Simulation summary

Compound & Symmetry & Case & Theory & Remark & Maximum zone-center phonon frequency (no LO-TO splitting) [cm⁻¹] \\
\hline
orthorhombic Cu₂ZnSiS₂Se₂ & Fmm2, orthorhombic & at 4 GPa & r2SCAN & without LO-TO splitting & 483 \\